Computed values

La9In3N2 in P-3m1, #164, lead on the indium site (site 2 of 2), 1 in 6
functional: r2SCAN+rVV10+SOC
remark: doubtful: it includes the strain energy of another functional's geometry
substitution energy: -0.39 eV